Simulation summary

compound  symmetry  system  theory  remark  result
Ag4CdSi2S7  Cc  holes  HSE06+SOC  -  thermoelectric power (TEP) at room temperature with doping of 1e+21 per cubic centimetre 24 μV K⁻¹
Sr2RhO3  Immm  -  r2SCAN+SOC  -  MAE/V 1.65 MJ/m³; anisotropy energy E_ani 0.92 meV per magnetic atom
FePt2Cu  P4/mmm  -  r2SCAN+SOC  -  orbital moment of Fe for c-axis magnetisation 0.050 μ_B; iron orbital moment m_orb for S ∥ a 0.064 μ_B
hexagonal Ta3SnS6  P63/mcm  -  r2SCAN+SOC  The undoped crystal's own electrons and holes change the coefficient by 10 μV/K or more up to 10²¹ per cm³ at 300 K, up to 10²¹ at 600 K and up to 10²¹ at 900 K, and the second set's often at heavier doping and lower temperature too. Those values hang on the overlap, and on giving electrons and holes the same relaxation time. r2SCAN can close a real gap. HSE06 gives these bands no gap  Seebeck coefficient along c at zero doping and T = 300 K 8 μV K⁻¹